Calculated properties

Formula, Space group, System, Functional, Result
Ga4AlAs3PSb, Cm, -, SevenNet-l3i5 (machine-learned potential), volume per atom 24.2 Å3/atom
HfTiZr2O8, I-42m, "Nb substituting for Hf, 1 in 5", HSEsol, calculated largest Eg near the Fermi energy 2.780 eV; calculated E_gap (HOMO-LUMO) 2.284 eV; net μ_spin per cell 1 μ_B; max. atomic spin moment ms 0.546 μ_B